Calculated properties

reaction TiBr4* → TiBr3* + Br* on Al-terminated γ-TiAl(110) precovered with 8.8 H per nm², 1.37 nm² surface supercell by rev-vdW-DF2 => stretched Ti-Br bond length in the TS geometry (bond breaking) 3.57 angstrom, ν‡ (magnitude of the imaginary frequency, fixed slab) 10 cm⁻¹, q_Bader(ads) at the TS -1.66 e, ΔZPE‡ (forward) -0.01 eV